DFT results

## hydroxylated wurtzite ZnO(0001) with 5.6 bridging OH/nm², reaction O-H* + MoO2Cl2 → O-MoO2Cl* + HCl (first ligand exchange), in-plane supercell area 1.08 nm²
transition-state theory on ωB97M-V//r²SCAN+rVV10 results
remark: r2SCAN+rVV10 missed its lab check on barriers; a higher saddle may lie on the way; a more strongly bound state lies off this path; other bonds change too; the polar slab has an unscreened field; the products lie above the transition state
log10 k_ads→TS (k in s⁻¹) at 100 °C: -5.6
log10 k_ads→TS (k in s⁻¹) at 200 °C: -1.5
log10 k_ads→TS (k in s⁻¹) at 300 °C: 1.1
log10 k_ads→TS (k in s⁻¹) at 400 °C: 3.0

## an O vacancy holding one H in amorphous Ga-Zn oxide (Ga:Zn = 1:2), Fermi level at the conduction band minimum, against ½O2 and ½H2
r²SCAN results
remark: a learned potential made the glass; not checked against measurements; some of its traps are shallow in r2SCAN, and may ionise in a larger cell
standard deviation of the defect formation energy across sites (q = -1): 0.43 eV

## Pd3/H-Si(111), with one H on every top Si atom, lowest-energy motif found, surface reactions not excluded
r²SCAN+rVV10 results
remark: this method missed its lab check; it reacts with the surface, and a lower structure may well be missing; this method wrongly makes the bulk metal magnetic
per-atom energy with the bulk metal as zero: 0.74 eV

## defective SrTiO3 in the perovskite structure with 1 O vacancy and 1 Ti-site Zn per 4 f.u., lowest-energy config. found, zero-stress cell, s.g. Cm, pc axes a ≤ b ≤ c, monodomain, const. strain, 0 K
r²SCAN+rVV10 with PBEsol's Born charges and ε∞ results
remark: this method missed its lab check; a very soft mode makes the permittivity uncertain along one axis; the cell is polar, so this may be a frozen ferroelectric's response; its symmetry isn't settled; omits the quantum motion that keeps real SrTiO3 non-polar
mean static dielectric constant ε0: 144
static κ along the a axis: 65.4
static εr along b: 171
static dielectric constant along c: 194

## reaction AlH(CH3)2* → Al(CH3)2* + H* on Al-terminated θ-CuAl2(001) precovered with 15.7 Al per nm², slab cell with a surface area of 1.46 nm²
RPBE//rev-vdW-DF2 results
remark: this method puts whole depositions too far uphill
energy of reaction with all species adsorbed separately: 0.03 eV

## free-standing (101) slab of tetragonal (P42/nmc) Hf0.5Zr0.5O2 with 3 cation layers, hkl relative to a 3.6 Å × 3.6 Å × 5.2 Å cell, alternating Hf and Zr cation planes, each surface covered with 4 H2O per 45 Å² cell
r²SCAN on r²SCAN+rVV10 geometries results
remark: not checked against measurements
parent-crystal ΔE vs. bulk monoclinic (P21/c): 114.1 meV per cation

## Si on C's site near the interface of SiO2 on the polar faces of 4H-SiC, 5.8 Å into the 4H-SiC from interface 2, the C face, (000-1), of 4H-SiC against SiO2, at a site bonded to 4 Si
HSE results
remark: one site in one model
net spin polarization N↑ − N↓ in charge state +1: 1 μ_B
nearest-neighbour distance of the Si atom (Si–Si), q = +1: 2.166 Å
partial charge of the silicon atom from intrinsic atomic orbitals, charge state +1: -0.11 e
Hirshfeld spin on the main spin-bearing atom, Si, q = +1: 0.22 μ_B

## O vacancy with added H near the interface of amorphous Al2O3 on β-Ga2O3(-201), 1.1 Å into the β-Ga2O3 from interface 1
r²SCAN results
remark: one site in one model; not checked against measurements
passivation reaction energy (negative if exothermic) exchanging atoms with H2 molecules (Fermi level at mid-gap of β-Ga2O3): -0.89 eV

## amorphous Si3N4 surface with 4.3 NH2 nm⁻² and 4.3 NH nm⁻², reaction [C2H4S2]H* + HfCl4 → [C2H4S2]HfCl3* + HCl at a full inhibitor layer of 1,2-ethanedithiol (bound by ethanedithiol + NH2* → C2H5S2* + NH3; 3.4 per nm²), less one molecule per cell,, 1.16 nm² surface unit cell, gas-phase pressure of 10 Pa
transition-state theory on rev-vdW-DF2//r²SCAN+rVV10 results
remark: not checked against measurements; a lower path may exist; its edge-sharing tetrahedra may be unusually reactive; one patch of a glass that a learned potential made; the reference layer relaxed to a lower form; the slab has a lower form; with estimated vibrations
Arrhenius activation energy referenced to the adsorbed state at 250 °C: 1.30 eV
lg(k/s⁻¹) for the reaction starting from the adsorbed state, 250 °C: 0.6
log kb (base 10, backward reaction, s⁻¹) at 250 °C: 10.1
log10 of the reactive sticking probability at 250 °C: -7.6

## a-SiO2 slab with 4.1 surface OH per nm², reaction O-H* + SiH3(NiPr2) → O-SiH3* + HNiPr2 (SiH3(NiPr2) = (diisopropylamino)silane), 1.45 nm² surface unit cell, gas-phase pressure of 10 Pa
transition-state theory on optB88-vdW//r²SCAN+rVV10 results
remark: not checked against measurements; one patch of a glass that a learned potential made; the reference surface relaxed to a lower form; the slab has a lower form
lg(k_des/s⁻¹) for gaseous product desorption, T = 250 °C: 13.0

## cobalt monoaluminide (space group Pm-3m), free-standing (110) nanofilm (thickness 0.2 nm), 1 monolayer, 300 K, transport along [001]
RPBE on rescaled PBEsol geometries results
remark: not checked against measurements
ballistic conductance per unit width: 2.40 G₀/nm
ballistic electrical conductance divided by cross-section area: 0.914 ×10¹⁵ S/m²
ballistic conductance per area normalized to the bulk value: 1.96
(σ/τ)/(σ/τ)_bulk at equal constant τ: 1.75
percentage of ballistic conductance carried by majority-spin electrons: 56 %

## the aqueous cleavage of the Si-N bond of Si(OH)3-NH2 (a cluster model of silicon nitride) by HF, 3 further explicit waters, etchant at 1 mol/L, associative path
DLPNO-CCSD(T)/CBS//B3LYP-D4 plus ωB97M-V/SMD solvation results
remark: this method missed its lab check
Gibbs energy change ΔG for forming the prereaction complex from the separated reactants at 25 °C: 7.2 kJ/mol
Gibbs free energy change at 25 °C from the separated reactants to transition state 1 (Si-F bond-forming step): 14.8 kJ/mol
Gibbs free energy of the intermediate (adduct) relative to the separated reactants at 25 °C: -47.6 kJ/mol
ΔG(isolated reactants → transition state 2) for cleavage of the Si–N bond at 25 °C: -31.9 kJ/mol
Gibbs free energy of the product complex relative to the separated reactants at 25 °C: -48.7 kJ/mol

## beta-Ga2O3 (space group C2/m), interstitial Cu
G0W0@r²SCAN + r²SCAN relaxation energies results
remark: a lower state may be missing; less sure for a partly filled d or f shell; the host's gap may be too narrow; not converged with the cell's size; not checked against measurements
ε(+2/+1) − Ev: 1.53 eV

## clean Pt(111) vs. amorphous HfO2 with 6.7 OH/nm², initial uptake of MoO2Cl2 after the inhibitor acetylacetone (enol) (100 Pa; a layer with a one-molecule gap in each cell wherever it stays), precursor partial pressure 10 Pa
transition-state theory on r²SCAN+rVV10 (no better than guessing on published processes) results
remark: this method missed its lab check on sticking probabilities; first steps on ideal surfaces, not a film's selectivity; one patch of a glass that a learned potential made; the limits are for a further step that takes 1 s or no time; this approach missed its lab check on selectivity; uptake on HfO2 is rough; uptake on Pt(111) may be too low
log10 uptake-rate ratio, Pt(111) over HfO2, at 400 °C (lower bound): -3.4
upper limit of log10 of the uptake rate on Pt(111) over that on HfO2 at 400 °C: 0.1

## dissociative (e,2e) ionization of gas-phase MnO(OH)2 to OH⁺ and neutral MnO(OH)
PBE0-D3(BJ)//ωB97X-D3(BJ) results
remark: not checked against measurements
reaction threshold energy from thermochemistry at 0 K: 16.10 eV

## gaseous Fe(OAc)2, name: bis(acetato)iron
ωB97M-V without VV10//ωB97X-D3(BJ) results
remark: not checked against measurements
mean static electronic polarizability ⟨α⟩: 12.3 Å3